Calculated properties

compound & symmetry & functional & remark & result & expt. \\
\hline
CuI & Cmcm & HSE06 & - & calculated minimum direct band gap 2.99 eV & CuI (γ, zincblende, F-43m): band gap 3.12 eV (0 K, direct) \\
CaC2O2N2 & R-3 & HSE06 & - & calculated minimum direct band gap 6.08 eV; crystallographic density D$_{x}$ 2.65 g/cm³ & - \\
Zn$_{2}$Li$_{3}$SbO$_{6}$ & C2/m, monoclinic & HSE06 & - & calculated minimum direct band gap 4.70 eV & - \\
LuTiNbO6 & Imm2 & HSE06 & - & calculated minimum direct band gap 3.01 eV; crystallographic density D$_{x}$ 7.40 g/cm³; decomposition energy (negative if stable) 294 meV/atom & - \\
K$_{2}$TiO$_{6}$H$_{6}$ & R$\bar{3}$, rhombohedral & r2SCAN & - & calculated minimum direct band gap 4.01 eV & - \\
DySCl & Pmmn, orthorhombic & HSE06 & 4f levels left out & calculated minimum direct band gap 3.81 eV & - \\
Nb$_{3}$O$_{7}$F & Cmm2, orthorhombic & HSE06 & - & calculated minimum direct band gap 4.31 eV & - \\
SnBrF$_{3}$ & Cmc2$_{1}$, orthorhombic & HSE06 & - & calculated minimum direct band gap 2.24 eV & - \\